HSE06 on r2SCAN geometries predicts that an O atom (bonded to 1 In, 1 Ga and 1 Zn; 3.36 Å from the defect) at an O vacancy (charge +2; the missing O was bonded to 3 In; nearest metals In at 2.3 Å, In at 2.4 Å, In at 3.0 Å, Ga at 3.5 Å and In at 3.6 Å) in low-density a-InGaZnO$_{4}$ (ρ = 5.53 g/cm³) (remark: such values missed their lab check; a learned potential made the glass; includes a lasting rearrangement of the glass) has a quadrupole coupling C_Q of ¹⁷O of 5.72 MHz.